Ag2GeO3 (space group No. 19) / r²SCAN / largest squared electromechanical coupling factor for thickness-shear vibration: 0.8 % / highest e31,f under substrate clamping: 0.24 C/m² / maximum piezoelectric energy-harvesting figure of merit (FOM): 0.7 GPa
HgCd4S5 (space group No. 160) / r²SCAN+rVV10 and r²SCAN / largest squared electromechanical coupling factor for thickness-shear vibration: 7.3 % / highest e31,f under substrate clamping: 0.51 C/m² / maximum piezoelectric energy-harvesting figure of merit (FOM): 2.5 GPa
LiGaGe-type LiZnSb / r²SCAN / largest squared electromechanical coupling factor for thickness-shear vibration: 0.9 % / highest e31,f under substrate clamping: 0.44 C/m² / maximum piezoelectric energy-harvesting figure of merit (FOM): 0.71 GPa
Ba2Ti6O11N2 (space group Cm) / r²SCAN / largest squared electromechanical coupling factor for thickness-shear vibration: 0.7 % / highest e31,f under substrate clamping: 0.51 C/m² / maximum piezoelectric energy-harvesting figure of merit (FOM): 0.58 GPa
ZnIn3AsSe4 (space group No. 1) / r²SCAN+rVV10 and r²SCAN / largest squared electromechanical coupling factor for thickness-shear vibration: 1.1 % / highest e31,f under substrate clamping: 0.19 C/m² / maximum piezoelectric energy-harvesting figure of merit (FOM): 0.35 GPa
BaAg2SnSe4 (space group No. 23) / r²SCAN+rVV10 and r²SCAN / largest squared electromechanical coupling factor for thickness-shear vibration: 0.9 % / highest e31,f under substrate clamping: 0.17 C/m² / maximum piezoelectric energy-harvesting figure of merit (FOM): 0.3 GPa
TiRhSn (space group Cm) / r²SCAN / largest squared electromechanical coupling factor for thickness-shear vibration: 5.2 % / highest e31,f under substrate clamping: 1.67 C/m² / maximum piezoelectric energy-harvesting figure of merit (FOM): 8.3 GPa
Nd4FeOS6 (space group No. 186) / r²SCAN and HSE06 / largest squared electromechanical coupling factor for thickness-shear vibration: 5.3 % / highest e31,f under substrate clamping: 0.55 C/m² / maximum piezoelectric energy-harvesting figure of merit (FOM): 1.7 GPa